DFT results

DFT-r2SCAN run on CuZn2AlSe4 [#82] finished: modulus of rigidity = 31 GPa, Young's modulus of elasticity = 80 GPa
DFT-HSE06 run on RuHg7As16 [#1] finished: calculated band-gap energy = 0.24 eV
DFT-PBEsol run on Ta4Nb2C5 [C2/m] finished: mass density = 12.37 g/cm^3, signed distance to the hull of all other phases (positive above) = 4 meV atom⁻¹, density of states at the Fermi energy = 0.34 per eV per atom
DFT-r2SCAN run on W2Mo3 [#139], (103)-oriented surface finished: vacuum work function = 4.26 eV
r2SCANh run on Mg16TeSe8S7 [#121] finished: calculated energy gap including spin-orbit interaction = 3.58 eV, mass density = 2.85 g/cm^3, signed distance to the hull of all other phases (positive above) = 29 meV atom⁻¹
DFT-r2SCAN run on FeCo4Ga [C2/m] finished: V/N = 11.5 Å3/atom
DFT-r2SCAN run on Zr4CoPd [#97], (310)-oriented surface finished: surface formation energy = 1.73 J/m^2
an optimally tuned hybrid (PBE-based, with a spin-orbit correction) run on Zn2Sn2As3P [C2] finished: calculated band gap indirectness (E_dir − E_g) from the optimally tuned hybrid = 0.00 eV
DFT-r2SCAN run on AgCuZnSnTe4 [#82] finished: ΔH_f = -0.26 eV atom⁻¹
the study of adsorption in HSE06 (starting from r2SCAN's structures) run on Sr4IrO6 [R-3c], (11-20) surface finished: E_ad of H using HSE06 = -1.06 eV
r2SCAN+rVV10 run on La2Ni2Cu [#71] finished: mass density = 7.92 g/cm^3, cohesive energy = 4.72 eV atom⁻¹, density of states at the Fermi energy = 0.791 per eV per atom
DFT-r2SCAN run on melilite-type Sr2ZnSi2O7, neutral vacancy on the Si sublattice (V_{Si}) finished: change in net spin moment caused by a single vacancy = 0.00 μB